Simulation summary

HSE06 + transition-state theory with a kT/h prefactor predicts that a Si dangling bond (backed by one Ge, one O and one Si) near the interface of HfO2/SiO2 on Si0.75Ge0.25(001) strained to Si (0.6 Å into the Si0.75Ge0.25 from interface 1, the upper (001) face of Si0.75Ge0.25 against SiO2, total charge -1, reaction: Si-H → H in one of that atom's back bonds) (remark: one path at one site in one model; a carrier stays in the bands, so the reacting atoms have another charge; this method missed its lab check) has a base-10 logarithm of the zero-point-corrected forward rate in s⁻¹ at 125 °C of -14.6 and a base-10 logarithm of the zero-point-corrected forward rate in s⁻¹ at 400 °C of -3.2.

HSE06 + transition-state theory with a kT/h prefactor gives O-vacancy defect near the interface of an amorphous ZrO$_{2}$ film on amorphous SiO$_{2}$ (1.2 Å into the amorphous ZrO2 from interface 1, total charge +1, reaction: H in the O vacancy → the vacancy + H on a nearby anion) (remark: one path at one site in one model; an end point may not be fully relaxed; more than one step, with one saddle converged; not checked against measurements) a base-10 logarithm of the zero-point-corrected forward rate in s⁻¹ at 125 °C of -20.0 and a base-10 logarithm of the zero-point-corrected forward rate in s⁻¹ at 400 °C of -6.3.

r2SCAN+rVV10 + transition-state theory with a kT/h prefactor predicts that a regular Si-O bond near the interface of SiO2 on the polar faces of 4H-SiC (0.1 Å into the amorphous SiO2 from interface 1, the Si face, (0001), of 4H-SiC against SiO2, total charge 0, reaction: Si-O + H2 → Si-H + H-O) (remark: one path at one site in one model; the reactants have a lower arrangement; not checked against measurements) has a base-10 logarithm of the zero-point-corrected forward rate in s⁻¹ at 125 °C of -2.3 and a base-10 logarithm of the zero-point-corrected forward rate in s⁻¹ at 400 °C of 4.1.

r2SCAN + transition-state theory with a kT/h prefactor gives an N vacancy near the interface of Si$_{3}$N$_{4}$ deposited on the polar faces of Al$_{0.25}$Ga$_{0.75}$N (1.4 Å into the amorphous Si3N4 from interface 2, the N face, (000-1), of Al0.25Ga0.75N against Si3N4, total charge +2, reaction: H in the N vacancy → the vacancy + H on a nearby anion) (remark: one path at one site in one model; not checked against measurements) a base-10 logarithm of the zero-point-corrected forward rate in s⁻¹ at 125 °C of 0.5, a base-10 logarithm of the zero-point-corrected forward rate in s⁻¹ at 400 °C of 5.8, a log10(k$_{rev}$/s⁻¹) with zero-point energy correction at 125 °C of -15.8 and a log10(k$_{rev}$/s⁻¹) with zero-point energy correction at 400 °C of -3.9.

r2SCAN + transition-state theory with a kT/h prefactor gives an N dangling bond bonded to two Si, close to the interface of Si$_{3}$N$_{4}$ on (001) Si (1.6 Å into the amorphous Si3N4 from interface 1, total charge 0, reaction: N-H + H′2 → N-H′ + HH′) (remark: one path at one site in one model; more than one step, with one saddle converged; not checked against measurements) a base-10 logarithm of the zero-point-corrected forward rate in s⁻¹ at 125 °C of -14.5, a base-10 logarithm of the zero-point-corrected forward rate in s⁻¹ at 400 °C of -3.1, a log10(k$_{rev}$/s⁻¹) with zero-point energy correction at 125 °C of -14.5 and a log10(k$_{rev}$/s⁻¹) with zero-point energy correction at 400 °C of -3.1.

HISS + transition-state theory with a kT/h prefactor predicts that an unsaturated bond on a Si atom bonded to three other Si atoms, close to the interface of SiO$_{2}$ on Si(001) (0.7 Å into the Si from interface 2, total charge 0, reaction: Si-H → bare Si + H on a nearby anion) (remark: one path at one site in one model; the same calculation in HSE06 missed its lab check) has a base-10 logarithm of the zero-point-corrected forward rate in s⁻¹ at 125 °C of -20.2 and a base-10 logarithm of the zero-point-corrected forward rate in s⁻¹ at 400 °C of -6.4.

r2SCAN + transition-state theory with a kT/h prefactor predicts that an O vacancy near the interface in HfO$_{2}$/SiO$_{2}$/Si(001) (0.4 Å into the amorphous SiO2 from interface 3, the second interface of SiO2 with HfO2, total charge +1, reaction: H in the O vacancy → the vacancy + H on a nearby anion) (remark: one path at one site in one model; not checked against measurements) has a base-10 logarithm of the zero-point-corrected forward rate in s⁻¹ at 125 °C of -11.7, a base-10 logarithm of the zero-point-corrected forward rate in s⁻¹ at 400 °C of -1.4, a log10(k$_{rev}$/s⁻¹) with zero-point energy correction at 125 °C of 3.8 and a log10(k$_{rev}$/s⁻¹) with zero-point energy correction at 400 °C of 7.8.

HISS + transition-state theory with a kT/h prefactor gives O-vacancy defect near the interface of an amorphous Al$_{2}$O$_{3}$ film on amorphous InGaZnO$_{4}$ (0.4 Å into the amorphous Al2O3 from interface 2, total charge +2, reaction: H in the O vacancy + H on a nearby anion → the vacancy + H2) (remark: one path at one site in one model; not checked against measurements) a base-10 logarithm of the zero-point-corrected forward rate in s⁻¹ at 125 °C of -6.5 and a base-10 logarithm of the zero-point-corrected forward rate in s⁻¹ at 400 °C of 1.7.

HISS + transition-state theory with a kT/h prefactor predicts that an O vacancy near the interface of amorphous HfO2 on amorphous InGaZn4O7 (1.0 Å into the amorphous HfO2 from interface 1, total charge +1, reaction: H in the O vacancy → the vacancy + H on a nearby anion) (remark: one path at one site in one model; not checked against measurements) has a base-10 logarithm of the zero-point-corrected forward rate in s⁻¹ at 125 °C of -5.3 and a base-10 logarithm of the zero-point-corrected forward rate in s⁻¹ at 400 °C of 2.4.

r2SCAN+rVV10 + transition-state theory with a kT/h prefactor gives intact Zn–O bond near the amorphous HfO$_{2}$/amorphous InGaZnO$_{4}$ interface (0.4 Å into the amorphous HfO2 from interface 1, total charge 0, reaction: among the atoms of Zn-O + HF, a step that breaks Ga-O, Ga-O, Zn-O, Zn-O, O-H, Hf-O and Hf-O and forms Zn-O, O-H and Hf-O) (remark: one path at one site in one model; a more direct path may be much lower; more than one step, with one saddle converged; not checked against measurements) a base-10 logarithm of the zero-point-corrected forward rate in s⁻¹ at 125 °C of -9.8, a base-10 logarithm of the zero-point-corrected forward rate in s⁻¹ at 400 °C of -0.3, a log10(k$_{rev}$/s⁻¹) with zero-point energy correction at 125 °C of -11.7 and a log10(k$_{rev}$/s⁻¹) with zero-point energy correction at 400 °C of -1.4.

HISS + transition-state theory with a kT/h prefactor gives an N dangling bond bonded to two Si, close to the interface of Si$_{2}$N$_{2}$O on (001) Si (0.9 Å into the amorphous Si2N2O from interface 1, total charge -1, reaction: N-H + H in a bond of the channel → bare N + H2) (remark: one path at one site in one model; the bonds that change differ from those named; not checked against measurements) a base-10 logarithm of the zero-point-corrected forward rate in s⁻¹ at 125 °C of -6.5, a base-10 logarithm of the zero-point-corrected forward rate in s⁻¹ at 400 °C of 1.6, a log10(k$_{rev}$/s⁻¹) with zero-point energy correction at 125 °C of 1.6 and a log10(k$_{rev}$/s⁻¹) with zero-point energy correction at 400 °C of 6.4.

HSE06 + transition-state theory with a kT/h prefactor predicts that a regular O site near the a-Al$_{2}$O$_{3}$/bixbyite In$_{2}$O$_{3}$(001) interface (1.9 Å into the amorphous Al2O3 from interface 2, total charge +1, reaction: O-H → H on another O, sought towards the channel's middle) (remark: one path at one site in one model; not checked against measurements) has a base-10 logarithm of the zero-point-corrected forward rate in s⁻¹ at 125 °C of 10.5, a base-10 logarithm of the zero-point-corrected forward rate in s⁻¹ at 400 °C of 11.7, a log10(k$_{rev}$/s⁻¹) with zero-point energy correction at 125 °C of 4.5 and a log10(k$_{rev}$/s⁻¹) with zero-point energy correction at 400 °C of 8.2.

r2SCAN + transition-state theory with a kT/h prefactor predicts that an O vacancy near the interface of SiO2 on Si0.75Ge0.25(001) strained to Si (0.1 Å into the amorphous SiO2 from interface 1, total charge 0, reaction: Si-Si + H2O → Si-OH + H-Si) (remark: one path at one site in one model; not checked against measurements) has a base-10 logarithm of the zero-point-corrected forward rate in s⁻¹ at 125 °C of -5.0, a base-10 logarithm of the zero-point-corrected forward rate in s⁻¹ at 400 °C of 2.5, a log10(k$_{rev}$/s⁻¹) with zero-point energy correction at 125 °C of -20.6 and a log10(k$_{rev}$/s⁻¹) with zero-point energy correction at 400 °C of -6.7.

r2SCAN + transition-state theory with a kT/h prefactor predicts that regular bond between two silicon atoms near the Si(001)/Si$_{4}$O$_{5}$N$_{2}$ interface (1.0 Å into the Si from interface 1, total charge 0, reaction: Si-Si + H2 → Si-H + H-Si) (remark: one path at one site in one model; not checked against measurements) has a base-10 logarithm of the zero-point-corrected forward rate in s⁻¹ at 125 °C of -14.0, a base-10 logarithm of the zero-point-corrected forward rate in s⁻¹ at 400 °C of -2.8, a log10(k$_{rev}$/s⁻¹) with zero-point energy correction at 125 °C of -6.9 and a log10(k$_{rev}$/s⁻¹) with zero-point energy correction at 400 °C of 1.4.

HISS + transition-state theory with a kT/h prefactor predicts that host-network oxygen near the interface of a-In$_{3}$GaZn$_{2}$O$_{8}$ covered by a-Al$_{2}$O$_{3}$ (1.1 Å into the amorphous In3GaZn2O8 from interface 1, total charge +1, reaction: O-H → H on another O, sought towards the channel's middle) (remark: one path at one site in one model; may include a change elsewhere in the stack; not checked against measurements) has a base-10 logarithm of the zero-point-corrected forward rate in s⁻¹ at 125 °C of -11.2, a base-10 logarithm of the zero-point-corrected forward rate in s⁻¹ at 400 °C of -1.1, a log10(k$_{rev}$/s⁻¹) with zero-point energy correction at 125 °C of 7.2 and a log10(k$_{rev}$/s⁻¹) with zero-point energy correction at 400 °C of 9.8.

r2SCAN+rVV10 + transition-state theory with a kT/h prefactor gives a regular Al-O bond near the interface of Al2O3 on GaN(0001) (1.6 Å into the amorphous Al2O3 from interface 1, the Ga face, (0001), of GaN against Al2O3, total charge 0, reaction: among the atoms of Al-O + H2, a step that breaks Ga-O, O-Al and H-H and forms Ga-H and O-H) (remark: one path at one site in one model; a more direct path may be much lower; not checked against measurements) a base-10 logarithm of the zero-point-corrected forward rate in s⁻¹ at 125 °C of 2.4, a base-10 logarithm of the zero-point-corrected forward rate in s⁻¹ at 400 °C of 6.9, a log10(k$_{rev}$/s⁻¹) with zero-point energy correction at 125 °C of 9.0 and a log10(k$_{rev}$/s⁻¹) with zero-point energy correction at 400 °C of 10.9.

HISS + transition-state theory with a kT/h prefactor predicts that a regular Al-O bond near the interface of amorphous Al2O3 on amorphous InGaZn4O7 (1.3 Å into the amorphous Al2O3 from interface 2, total charge 0, reaction: among the atoms of Al-O + HF, a step that breaks Ga-O, In-O, Zn-F, Zn-O, O-Al, O-H, Al-O and Al-O and forms In-O, Zn-O, O-Al, O-H, O-Al, Al-O, Al-F and Al-F) (remark: one path at one site in one model; a more direct path may be much lower; more than one step, with one saddle converged; not checked against measurements) has a base-10 logarithm of the zero-point-corrected forward rate in s⁻¹ at 125 °C of -8.9, a base-10 logarithm of the zero-point-corrected forward rate in s⁻¹ at 400 °C of 0.3, a log10(k$_{rev}$/s⁻¹) with zero-point energy correction at 125 °C of -1.4 and a log10(k$_{rev}$/s⁻¹) with zero-point energy correction at 400 °C of 4.7.

r2SCAN + transition-state theory with a kT/h prefactor predicts that a C DB backed by three Si atoms near the 4H-SiC(0001)/Al$_{2}$O$_{3}$ interface (1.0 Å into the 4H-SiC from interface 2, the C face, (000-1), of 4H-SiC against Al2O3, total charge +1, reaction: among the atoms of C-H + H in a bond of the channel, a step that breaks C-Si, C-H and Si-H and forms C-H, C-Si and O-Al) (remark: one path at one site in one model; a more direct path may be much lower; the same calculation in HSE06 missed its lab check) has a base-10 logarithm of the zero-point-corrected forward rate in s⁻¹ at 125 °C of 1.0, a base-10 logarithm of the zero-point-corrected forward rate in s⁻¹ at 400 °C of 6.1, a log10(k$_{rev}$/s⁻¹) with zero-point energy correction at 125 °C of 6.9 and a log10(k$_{rev}$/s⁻¹) with zero-point energy correction at 400 °C of 9.6.

HISS + transition-state theory with a kT/h prefactor predicts that O-vacancy defect near the interface of an amorphous HfO$_{2}$ film on amorphous SiO$_{2}$ (2.0 Å into the amorphous HfO2 from interface 1, total charge +1, reaction: H in the O vacancy → the vacancy + H on a nearby anion) (remark: one path at one site in one model; not checked against measurements) has a base-10 logarithm of the zero-point-corrected forward rate in s⁻¹ at 125 °C of -25.4 and a base-10 logarithm of the zero-point-corrected forward rate in s⁻¹ at 400 °C of -9.5.

r2SCAN + transition-state theory with a kT/h prefactor gives O-vacancy defect near the interface of an amorphous SiO$_{2}$ film on amorphous InGaZnO$_{4}$ (0.1 Å into the amorphous SiO2 from interface 2, total charge +1, reaction: H in the O vacancy → the vacancy + H on a nearby anion) (remark: one path at one site in one model; not checked against measurements) a base-10 logarithm of the zero-point-corrected forward rate in s⁻¹ at 125 °C of -8.3, a base-10 logarithm of the zero-point-corrected forward rate in s⁻¹ at 400 °C of 0.6, a log10(k$_{rev}$/s⁻¹) with zero-point energy correction at 125 °C of -2.5 and a log10(k$_{rev}$/s⁻¹) with zero-point energy correction at 400 °C of 4.1.

r2SCAN + transition-state theory with a kT/h prefactor predicts that an N dangling bond (backed by two Si and one Ga) near the interface of Si3N4 on the polar faces of GaN (1.1 Å into the amorphous Si3N4 from interface 1, the Ga face, (0001), of GaN against Si3N4, total charge 0, reaction: N-H + H′2 → N-H′ + HH′) (remark: one path at one site in one model; not checked against measurements) has a base-10 logarithm of the zero-point-corrected forward rate in s⁻¹ at 125 °C of -24.0, a base-10 logarithm of the zero-point-corrected forward rate in s⁻¹ at 400 °C of -8.7, a log10(k$_{rev}$/s⁻¹) with zero-point energy correction at 125 °C of -24.0 and a log10(k$_{rev}$/s⁻¹) with zero-point energy correction at 400 °C of -8.7.

HISS + transition-state theory with a kT/h prefactor gives dangling bond on a silicon atom with two Si and one O nearest neighbors, in the vicinity of the HfO$_{2}$/Si(001) interface (0.6 Å into the Si from interface 2, the lower (001) face of Si against HfO2, total charge 0, reaction: Si-H → H in one of that atom's back bonds) (remark: one path at one site in one model; the same calculation in HSE06 missed its lab check) a base-10 logarithm of the zero-point-corrected forward rate in s⁻¹ at 125 °C of -15.3 and a base-10 logarithm of the zero-point-corrected forward rate in s⁻¹ at 400 °C of -3.5.

HSE06 + transition-state theory with a kT/h prefactor gives an N dangling bond (backed by three Ga) near the interface of Al2SiO5 on GaN(0001) (1.1 Å into the GaN from interface 2, the N face, (000-1), of GaN against Al2SiO5, total charge 0, reaction: among the atoms of N• + H2, a step that breaks N-H and forms N-H) (remark: one path at one site in one model; a more direct path may be much lower; the dangling bond's spin starts on another atom; not checked against measurements) a base-10 logarithm of the zero-point-corrected forward rate in s⁻¹ at 125 °C of 4.2, a base-10 logarithm of the zero-point-corrected forward rate in s⁻¹ at 400 °C of 8.0, a log10(k$_{rev}$/s⁻¹) with zero-point energy correction at 125 °C of 4.2 and a log10(k$_{rev}$/s⁻¹) with zero-point energy correction at 400 °C of 8.0.

r2SCAN+rVV10 + transition-state theory with a kT/h prefactor gives a Si dangling bond (backed by two Si and one O) near the interface of Al2O3 on Si(001) (0.6 Å into the Si from interface 2, the lower (001) face of Si against Al2O3, total charge 0, reaction: Si• + H2O → Si-OH + H) (remark: one path at one site in one model; a route with other bond changes is lower; the released atom ends up bonded, not free; not checked against measurements) a base-10 logarithm of the zero-point-corrected forward rate in s⁻¹ at 125 °C of -4.1 and a base-10 logarithm of the zero-point-corrected forward rate in s⁻¹ at 400 °C of 3.1.

r2SCAN+rVV10 + transition-state theory with a kT/h prefactor predicts that an O vacancy near the interface of amorphous SiO2 on monolayer MoS2 (2.5 Å into the amorphous SiO2 from interface 1, total charge 0, reaction: Si-Si + H2 → Si-H + H-Si) (remark: one path at one site in one model; not checked against measurements) has a base-10 logarithm of the zero-point-corrected forward rate in s⁻¹ at 125 °C of -11.7, a base-10 logarithm of the zero-point-corrected forward rate in s⁻¹ at 400 °C of -1.4, a log10(k$_{rev}$/s⁻¹) with zero-point energy correction at 125 °C of -29.7 and a log10(k$_{rev}$/s⁻¹) with zero-point energy correction at 400 °C of -12.1.

r2SCAN + transition-state theory with a kT/h prefactor gives an As dangling bond (backed by two Ga and one Al) near the interface of Al2O3 on As-terminated GaAs(001) (1.0 Å into the GaAs from interface 2, the lower As-terminated (001) face of GaAs against Al2O3, total charge 0, reaction: As• + H2 → As-H + H) (remark: one path at one site in one model; the released atom ends up bonded, not free; not checked against measurements) a base-10 logarithm of the zero-point-corrected forward rate in s⁻¹ at 125 °C of 7.6 and a base-10 logarithm of the zero-point-corrected forward rate in s⁻¹ at 400 °C of 10.0.

r2SCAN + transition-state theory with a kT/h prefactor predicts that an O vacancy near the interface in Hf$_{0.5}$Zr$_{0.5}$O$_{2}$/SiO$_{2}$/Si(001) (1.1 Å into the amorphous Hf0.5Zr0.5O2 from interface 2, the first interface of SiO2 with Hf0.5Zr0.5O2, total charge +1, reaction: H in the O vacancy → the vacancy + H on a nearby anion) (remark: one path at one site in one model; not checked against measurements) has a base-10 logarithm of the zero-point-corrected forward rate in s⁻¹ at 125 °C of -26.7, a base-10 logarithm of the zero-point-corrected forward rate in s⁻¹ at 400 °C of -10.3, a log10(k$_{rev}$/s⁻¹) with zero-point energy correction at 125 °C of 8.2 and a log10(k$_{rev}$/s⁻¹) with zero-point energy correction at 400 °C of 10.3.

HSE06+D3(BJ) + transition-state theory with a kT/h prefactor gives an O vacancy near the interface of a-HfO$_{2}$ on ML WSe$_{2}$ (3.2 Å into the amorphous HfO2 from interface 1, total charge +1, reaction: H in the O vacancy → the vacancy + H on a nearby anion) (remark: one path at one site in one model; not checked against measurements) a base-10 logarithm of the zero-point-corrected forward rate in s⁻¹ at 125 °C of -13.1 and a base-10 logarithm of the zero-point-corrected forward rate in s⁻¹ at 400 °C of -2.3.

HISS + transition-state theory with a kT/h prefactor gives a regular O atom near the interface of amorphous HfO2 on amorphous In3GaZn2O8 (2.5 Å into the amorphous In3GaZn2O8 from interface 1, total charge +1, reaction: O-H → H on another O, sought towards the channel's middle) (remark: one path at one site in one model; not checked against measurements) a base-10 logarithm of the zero-point-corrected forward rate in s⁻¹ at 125 °C of 10.5, a base-10 logarithm of the zero-point-corrected forward rate in s⁻¹ at 400 °C of 11.7, a log10(k$_{rev}$/s⁻¹) with zero-point energy correction at 125 °C of 3.5 and a log10(k$_{rev}$/s⁻¹) with zero-point energy correction at 400 °C of 7.5.

RPBE + transition-state theory with a kT/h prefactor predicts that a Ga dangling bond (backed by two As and one O) near the interface of Al2O3 on cation-terminated In0.5Ga0.5As(001) (0.5 Å into the In0.5Ga0.5As from interface 1, the upper cation-terminated (001) face of In0.5Ga0.5As against Al2O3, total charge 0, reaction: Ga• + H2 → Ga-H + H) (remark: one path at one site in one model; the released atom ends up bonded, not free; not checked against measurements) has a base-10 logarithm of the zero-point-corrected forward rate in s⁻¹ at 125 °C of 2.1 and a base-10 logarithm of the zero-point-corrected forward rate in s⁻¹ at 400 °C of 6.8.

RPBE + transition-state theory with a kT/h prefactor gives a regular Zn-O bond near the interface of amorphous Al2O3 on amorphous InGa3Zn2O8 (0.5 Å into the amorphous InGa3Zn2O8 from interface 2, total charge 0, reaction: among the atoms of Zn-O + H2O, a step that breaks O-Al, Al-O and O-H and forms In-O, O-Al and O-H) (remark: one path at one site in one model; a more direct path may be much lower; not checked against measurements) a base-10 logarithm of the zero-point-corrected forward rate in s⁻¹ at 125 °C of 6.7, a base-10 logarithm of the zero-point-corrected forward rate in s⁻¹ at 400 °C of 9.4, a log10(k$_{rev}$/s⁻¹) with zero-point energy correction at 125 °C of 9.0 and a log10(k$_{rev}$/s⁻¹) with zero-point energy correction at 400 °C of 10.9.

HISS + transition-state theory with a kT/h prefactor predicts that host-network oxygen near the interface of a-In$_{2}$O$_{3}$ covered by a-HfO$_{2}$ (0.3 Å into the amorphous In2O3 from interface 2, total charge +1, reaction: O-H → H on another O, sought towards the channel's middle) (remark: one path at one site in one model; not checked against measurements) has a base-10 logarithm of the zero-point-corrected forward rate in s⁻¹ at 125 °C of 8.2, a base-10 logarithm of the zero-point-corrected forward rate in s⁻¹ at 400 °C of 10.3, a log10(k$_{rev}$/s⁻¹) with zero-point energy correction at 125 °C of 5.8 and a log10(k$_{rev}$/s⁻¹) with zero-point energy correction at 400 °C of 8.9.